r2SCAN predicts that L12 FeNi3 (+1.2% equibiaxial strain in (001)) has a net magnetic moment μ of 1.33 μ_B/atom. As measured, unstrained Fe0.25Ni0.75 (Pm-3m) has a saturation moment per atom of 1.22 μB (single crystal, 300 K, atomically ordered, volume magnetization).